Computed values

formula	symmetry	functional	remark	hole mass (harmonic mean over directions) [m_e]
C6Br4F8N2O6	P-1	HSE06+D3(BJ)	doubtful	4.207